Simulation summary

At the r²SCAN level, tetragonal ZnBeSi2As4 [I-4, tetragonal] shows a mean electron mass of 0.35 electron masses. According to r²SCAN+rVV10, monoclinic TmDyNa2Te4 [P2/m, monoclinic] has a mean electron mass of 0.47 electron masses. According to r²SCAN, BaCu2V2O8 [I-42d] has a mean electron mass of 20.00 electron masses. According to r²SCAN+U, orthorhombic U3O6S2 [Amm2, orthorhombic] has a mean electron mass of 16.00 electron masses. At the r²SCAN+rVV10 level, monoclinic MgSrK2Br6 [P21/c, monoclinic] shows a mean electron mass of 0.35 electron masses. At the r²SCAN+rVV10 level, orthorhombic Cd3MgCsAs3 [Pmm2, orthorhombic] shows a mean electron mass of 0.16 electron masses. According to r²SCAN+rVV10, BiNiIn2S6 [P21/m] has a mean electron mass of 1.10 electron masses. According to r²SCAN+U, monoclinic PaNiCd2O6 [C2/m, monoclinic] has a mean electron mass of 2.00 electron masses. At the r²SCAN level, rhombohedral SrHfB2O6 [R-3, rhombohedral] shows a mean electron mass of 1.60 electron masses. According to r²SCAN, Ga3AlN4 [P-43m] has a mean electron mass of 0.23 electron masses. At the r²SCAN level, monoclinic SrOHI [C2/m, monoclinic] shows a mean electron mass of 0.34 electron masses. According to r²SCAN+rVV10, tetragonal AlRbTe2 [I4/mcm, tetragonal] has a mean electron mass of 0.38 electron masses.